First-principles data

(010)-oriented monoclinic Y₆CSe₃S₂ surface (C2/m), film thickness 11.6 Å by optB86b-vdW (remark: doubtful: it includes the strain energy of another functional's geometry) → E_surf 1.14 J m-2
(100)-oriented monoclinic CoNi₄Cu₅ surface (C2/m), film thickness 12.4 Å by GGA-PBEsol → E_surf 2.29 J m-2
(112̄0)-oriented rhombohedral NiCu₄Al₂ surface (R3m), film thickness 4.0 Å by r²SCAN → E_surf 1.69 J m-2
(101̄0)-oriented rhombohedral LiSnS₂ surface (R3̄m), film thickness 8.7 Å by HSE (remark: doubtful: it includes the strain energy of another functional's geometry) → E_surf 0.15 J m-2
(010)-oriented orthorhombic SrMg₂CrN₄ surface (Pmn2₁), film thickness 11.2 Å by HISS (remark: doubtful: it includes the strain energy of another functional's geometry) → E_surf 1.11 J m-2
(100)-oriented orthorhombic Hg₃STe₂ surface (Cmc2₁), film thickness 13.4 Å by SG4 (remark: doubtful: it includes the strain energy of another functional's geometry) → E_surf 0.12 J m-2
(001)-oriented monoclinic TaW₂Mo₈ surface (C2/m), film thickness 11.9 Å by GGA-PBEsol → E_surf 3.61 J m-2
(112̄0)-oriented hexagonal Ta₂NbVN₄ surface (P6̄m2), film thickness 5.8 Å by r²SCAN → E_surf 3.04 J m-2
(101̄0)-oriented trigonal Cs₂BiF₆ surface (P3̄m1), film thickness 22.4 Å by LDA (remark: doubtful: it includes the strain energy of another functional's geometry) → E_surf 0.23 J m-2
MoP (I41md), (110) surface, 6.8 Å film by GGA-PBEsol → E_surf 2.23 J m-2
(100)-oriented tetragonal ZrPd₂Al₅ surface (I4/mmm), film thickness 4.1 Å by optB88-vdW (remark: doubtful: it includes the strain energy of another functional's geometry) → E_surf 1.72 J m-2
(112̄0)-oriented rhombohedral Pb₂CdSnTe₄ surface (R3m), film thickness 11.2 Å by MS1 (remark: doubtful: it includes the strain energy of another functional's geometry) → E_surf 0.28 J m-2
(010)-oriented orthorhombic MnIr₅ surface (Cmmm), film thickness 17.0 Å by r²SCAN (remark: doubtful: it includes the strain energy of another functional's geometry) → E_surf 2.98 J m-2
(110)-oriented cubic SrAuBi surface (F4̄3m), film thickness 5.0 Å by r²SCAN → E_surf 0.58 J m-2
NaLiZnSe2 (C2/m), (010) surface, 8.1 Å film by SevenNet-l3i5 (machine-learned potential) → E_surf 0.39 J m-2
(101̄0)-oriented wurtzite CdO surface (P6₃mc), film thickness 12.6 Å by HISS (remark: doubtful: it includes the strain energy of another functional's geometry) → E_surf 0.85 J m-2 [experiment: CdO (Fm-3m): mean surface energy 0.5 J/m² (rough surface enthalpy from heat of dissolution of powder, heat of solution calorimetry)]